formula  symmetry  theory  result
Li2PtNbO2  P-6m2  r2SCAN  energy of formation -1.90 eV/atom
AsHgO4Zn  P-1, #2  HSE06  theoretical least direct gap 3.59 eV